When AgCuAl2 (space group I4/mmm) (on the lattice of AgCuZn2) is calculated with r2SCAN, the average nearest-neighbor distance is 2.675 Å and the average distance from the Al site to its 12 nearest neighbors is 2.712 Å.

When orthorhombic GaAl2N3 (space group Imm2) (under biaxial strain of +2% in the (001) plane, other dimensions fixed) is calculated with r2SCAN, the average nearest-neighbor distance is 1.922 Å, the shortest bond length from N to its first coordination sphere is 1.909 Å and the maximum first-shell bond length around nitrogen is 1.988 Å.

We ran r2SCAN on orthorhombic V2B3 (space group Cmcm) (+3% [100] uniaxial strain, lateral dimensions fixed) and found that its average nearest-neighbor distance is 1.950 Å, its shortest bond length from V to its first coordination sphere is 2.226 Å and its maximum first-shell bond length around vanadium is 2.386 Å.

When PdAl2 (space group Fm-3m) (+6.75% shear strain between [110] and [001]) is calculated with r2SCAN, the average nearest-neighbor distance is 2.525 Å, the shortest bond length from Pd to its first coordination sphere is 2.525 Å and the maximum first-shell bond length around palladium is 2.592 Å.